Calculated properties

r2SCAN meta-GGA run on orthorhombic MnPd3Cu2 (space group Cmmm, #65) finished: computed energy band gap = 0.00 eV